According to transition-state theory on rev-vdW-DF2//r²SCAN+rVV10, AlCl3 adsorbed on a full inhibitor layer of butanethiol (bound by BuSH → C4H9S* + ½ H2; 6.1 per nm²) on bare Cu(111) surface (surface cell area 1.48 nm²) (remark: not checked against measurements; with estimated vibrations) has a log10(k_des/s⁻¹) for molecular desorption at 150 °C of 12.9.